{"compound": "EtSH adsorbed on bare 4H-SiC(11-20)", "system": "coverage 0.93 per nm², reacted: split into C2H5S (on Si) and H (on C), 1 S-H bond opened", "method": "HSE06-D3//r²SCAN+rVV10", "remark": "the same calculation in r2SCAN+rVV10 missed its lab check; other products may be lower", "reactive adsorption energy from the gas (negative if exothermic) [eV]": -3.36}
{"compound": "XeF2 adsorbed on Si(100)-(2×1), with one NH2 and one H on each dimer, and every NH2 on the same side of the row", "system": "coverage 0.85 per nm², reacted: split into Xe (unbound) and 2 × F (on Si), 2 Xe-F bonds opened", "method": "ωB97M-V//r²SCAN+rVV10", "remark": "not checked against measurements; other products may be lower", "reactive adsorption energy from the gas (negative if exothermic) [eV]": -7.44}